First-principles data

At the DFT-PBEsol level, an arsenic atom occupying a germanium lattice site in a sheet of GeSbTe3 (x_As = 25%) (remark: doubtful) shows a density of states N(E) averaged over approximately EF ± 0.4 eV of 0.432 states/eV per atom.
According to r2SCAN+rVV10, a vanadium atom occupying a molybdenum lattice site in rhombohedral Ta3W3Mo (R3m, rhombohedral) (1 out of 4) has a density of states N(E) averaged over approximately EF ± 0.4 eV of 0.635 states/eV per atom.